Calculated properties

tetragonal LaPdZnGe2 in #119 by rSCAN -> DOS within ~0.2 eV of EF 0.243 states/eV per atom
orthorhombic Nb2PtSi2 in #71 by LDA -> DOS within ~0.2 eV of EF 0.354 states/eV per atom
hexagonal Ti4GaAlN2 in #187 by HSE06 -> DOS within ~0.2 eV of EF 0.331 states/eV per atom
ZnBiTe in Pmn21, on the lattice of NiBiTe by LDA (remark: doubtful) -> DOS within ~0.2 eV of EF 0.381 states/eV per atom
Nb2MoZn in P4/mmm, -1.5% uniaxial strain along [110] by r²SCAN -> DOS within ~0.2 eV of EF 0.441 states/eV per atom, total energy per atom referenced to zero strain 2.463 meV/atom, applied uniaxial stress (σ > 0 for tension) -3.240 GPa
rhombohedral InTlSe2 in #160 by LDA -> DOS within ~0.2 eV of EF 0.225 states/eV per atom, average band velocity magnitude at EF 6.721 10⁵ m/s
orthorhombic VRu5 in #65, in the VNi5 lattice by GGA-PBEsol -> DOS within ~0.2 eV of EF 0.805 states/eV per atom
hexagonal TiRhAl2 in #187 by HSE06 -> DOS within ~0.2 eV of EF 0.458 states/eV per atom, average band velocity magnitude at EF 5.667 10⁵ m/s
orthorhombic W2Mo in #65 by r2SCAN+D3(BJ) -> DOS within ~0.2 eV of EF 0.447 states/eV per atom
cubic Pt6Al2B in #225, in the Rh6Al2B lattice by GGA-PBEsol -> DOS within ~0.2 eV of EF 0.418 states/eV per atom
B19 MoRh in Pmma by MS-PBEl -> DOS within ~0.2 eV of EF 0.753 states/eV per atom, average band velocity magnitude at EF 5.275 10⁵ m/s
orthorhombic IrB in #62 by r²SCAN (remark: doubtful) -> DOS within ~0.2 eV of EF 0.122 states/eV per atom, relative total energy (P4/nmm phase taken as zero) -45.57 meV/atom
trigonal SiSn in #156, biaxially strained by +2.4% in the (10-10) plane by GGA-PBEsol -> DOS within ~0.2 eV of EF 0.193 states/eV per atom, polarization-averaged intraband plasma energy 2.394 eV, direction-averaged ρλ 50.46 10⁻¹⁶ Ω m², total energy per atom referenced to zero strain 9.492 meV/atom, mean biaxial stress (tension positive) 2.475 GPa
tetragonal VPt in #123, biaxially strained by +1% in the (001) plane by r2SCAN-L -> DOS within ~0.2 eV of EF 0.790 states/eV per atom, average band velocity magnitude at EF 3.999 10⁵ m/s, total energy per atom referenced to zero strain 4.186 meV/atom, mean biaxial stress (tension positive) 4.627 GPa
cubic MgHfPt2 in #225 by HSE06 -> DOS within ~0.2 eV of EF 0.359 states/eV per atom, average band velocity magnitude at EF 10.01 10⁵ m/s
MoPd3Zn2 in P4/mmm by GAM -> DOS within ~0.2 eV of EF 0.517 states/eV per atom
rhombohedral Ge2Si2C in #160 by optB88-vdW -> DOS within ~0.2 eV of EF 0.126 states/eV per atom
tetragonal Zr3NbZn2 in #123 by GGA-PBEsol -> DOS within ~0.2 eV of EF 0.882 states/eV per atom, VRH shear modulus G 41.65 GPa, VRH-averaged elastic modulus E 111.7 GPa, c11 152.7 GPa, c12 116.3 GPa, c13 96.76 GPa
tetragonal Ru2GeSn in #123 by optB86b-vdW -> DOS within ~0.2 eV of EF 0.226 states/eV per atom, average band velocity magnitude at EF 6.084 10⁵ m/s
ScTa2 in Fd-3m by HSE06 -> DOS within ~0.2 eV of EF 1.690 states/eV per atom
orthorhombic TaVMn in #74 by vdW-DF3-opt1 -> DOS within ~0.2 eV of EF 1.052 states/eV per atom
trigonal La3Mg2Ga in #164 by GGA-PBEsol -> DOS within ~0.2 eV of EF 0.957 states/eV per atom, VRH shear modulus G 24.30 GPa, VRH-averaged elastic modulus E 61.20 GPa, c11 85.94 GPa, c12 25.96 GPa, c13 15.51 GPa
cubic LaCaAuAg in #216, in the SrCaAuAg lattice by GGA-PBEsol -> DOS within ~0.2 eV of EF 0.752 states/eV per atom, average band velocity magnitude at EF 4.438 10⁵ m/s, polarization-averaged intraband plasma energy 4.481 eV, direction-averaged ρλ 12.84 10⁻¹⁶ Ω m²
rhombohedral CdSn2As2 in #166 by LDA -> DOS within ~0.2 eV of EF 0.290 states/eV per atom
NiPtPb2 in P-3m1 by HSE06 -> DOS within ~0.2 eV of EF 0.356 states/eV per atom, average band velocity magnitude at EF 10.84 10⁵ m/s, VRH shear modulus G 38.93 GPa, VRH-averaged elastic modulus E 104.0 GPa, c11 141.4 GPa, c12 87.44 GPa
orthorhombic Hf3ZrCN3 in #71 by LDA (VWN) -> DOS within ~0.2 eV of EF 0.263 states/eV per atom
tetragonal Sr2MgCu in #99, in the Sr2MgAg lattice by rVV10 -> DOS within ~0.2 eV of EF 0.562 states/eV per atom
HfZrMo2 in Fm-3m by r²SCAN (remark: doubtful: the average over energy may be far from the value at the Fermi level itself, and can even change the other way) -> DOS within ~0.2 eV of EF 1.664 states/eV per atom
TiZrCGe in P-6m2 by r2SCAN+SOC -> DOS within ~0.2 eV of EF 0.373 states/eV per atom
hexagonal SrPtZn in #194, in the BaPtZn lattice by r²SCAN (remark: doubtful) -> DOS within ~0.2 eV of EF 0.410 states/eV per atom
tetragonal AuB in #129, in the IrB lattice by r²SCAN -> DOS within ~0.2 eV of EF 0.305 states/eV per atom, polarization-averaged intraband plasma energy 6.312 eV, ab-plane unscreened plasma frequency 5.437 eV, bare c-axis plasma frequency ωp,c 7.772 eV, direction-averaged ρλ 9.918 10⁻¹⁶ Ω m², ρλ perpendicular to the c-axis 14.24 10⁻¹⁶ Ω m²
trigonal NbWSSe3 in #156 by HSEsol -> DOS within ~0.2 eV of EF 0.399 states/eV per atom